When Ra<sub>4</sub>YIr<sub>3</sub>O<sub>12</sub> in R-3m is calculated with r2SCAN, the largest spin moment within a sphere is 0.46 μB.
When Sm2Cu3As3 in Pnma is calculated with HSE06 (remark: 4f levels left out), the computed band gap is 0.00 eV.
We ran r2SCAN on Ba3PdAg in Cmcm and found that its permittivity at 633 nm (ε1) is -2.8 and its permittivity at 633 nm (ε2) is 8.6.
When ZnPt(CN)<sub>4</sub> in P4<sub>2</sub>/mcm is calculated with HSE06, the computed least direct gap is 5.58 eV, the computed band gap with spin-orbit coupling is 5.18 eV and the computed least direct gap with spin-orbit coupling is 5.23 eV.
When Ag<sub>4</sub>FeF<sub>8</sub> in C2/m is calculated with r2SCAN, the mean spins with what they induce (Fe) is 3.99 μB.
We ran r2SCAN on LaNiC<sub>2</sub> in Amm2 and found that its mean Bader basin volume (La) is 20.1 Å³, its mean Bader basin volume (Ni) is 13.2 Å³ and its mean Bader basin volume (C) is 11.2 Å³.
We ran r2SCAN on LaPdScS<sub>3</sub> in P2<sub>1</sub>/m and found that its nearest neighbours (Pd–S) is 2.44 Å, its nearest neighbours (Sc–S) is 2.54 Å and its nearest neighbours (La–S) is 2.90 Å.
We ran r2SCAN on SrAg<sub>3</sub>F<sub>6</sub> in Cmmm (remark: elastically unstable) and found that its elastic constant (C44) is 12.0 GPa, its elastic constant (C55) is -6.5 GPa and its elastic constant (C66) is 12.2 GPa.